First-principles data

Crystal, System, Theory, Result
intermediate in the gas-phase ligand-exchange reaction HfH2Cl2 + AlH3 → HfH3Cl + AlH2Cl, "on the singlet surface, new bonds made with the old ones still present", ωB97X-D3(BJ), Al-Cl distance (bond that the reaction forms) 2.35 Å; Al-Cl Mayer bond order (bond that the reaction forms) 0.55
the gas-phase ligand exchange RuH2Cl2 + AlH3 → RuH3Cl + AlH2Cl, -, ωB97X-D3(BJ), Al-Cl distance (new bond in the second product) 2.10 Å; Al-Cl Mayer bond order (new bond in the second product) 1.18; Hirshfeld charge on the Al in the second product 0.52 e
gas-phase InH2Cl···AlH3 adduct formed prior to ligand exchange to InH3 and AlH2Cl, singlet spin state, ωB97X-D3(BJ), Al-Cl distance (bond that the reaction forms) 4.14 Å; Al-Cl Mayer bond order (bond that the reaction forms) 0.00
intermediate in the gas-phase ligand-exchange reaction Sn(CH3)Cl + Al(CH3)3 → Sn(CH3)2 + Al(CH3)2Cl, "on the singlet surface, new bonds made with the old ones still present", ωB97X-D3(BJ), Al-Cl distance (bond that the reaction forms) 2.28 Å; Al-Cl Mayer bond order (bond that the reaction forms) 0.65